| Crystal | System | Theory | Remark | Minimum He ion energy needed to transfer the threshold recoil energy [eV] | Minimum Ne ion energy needed to transfer the threshold recoil energy [eV] | Minimum Ar ion energy needed to transfer the threshold recoil energy [eV] | Minimum Kr ion energy needed to transfer the threshold recoil energy [eV] | Minimum Xe ion energy needed to transfer the threshold recoil energy [eV] | Electron beam energy at the knock-on threshold [keV] |
|---|---|---|---|---|---|---|---|---|---|
| GaN(10-10), with one F on each top Ga and one H on each top N | recoil ejection of H from the surface, kick along the outward normal to the H atom, which has 1 H-N bond to the surface and lies 0.65 Å below the highest atom, 0.99 nm² cell at 0 K | r²SCAN molecular dynamics | not checked against measurements; from the kinematics of one elastic head-on hit from behind, so not a sputtering threshold | 8.29 | 29.4 | 55.5 | 113 | 176 | 2.44 |
| pristine Ge(100) in the p(2×2) buckled-dimer reconstruction after an uptake of 1.6 O atoms nm⁻² | recoil ejection of O from the surface, kick along the outward normal to the O atom, which has 2 O-Ge bonds to the surface and lies 0.10 Å below the highest atom, 1.28 nm² cell at 0 K | r²SCAN molecular dynamics | this method missed its lab check on differences between elements' cohesive energies; from the kinematics of one elastic head-on hit from behind, so not a sputtering threshold | 10.9 | 7.06 | 8.52 | 12.9 | 18.0 | 48.5 |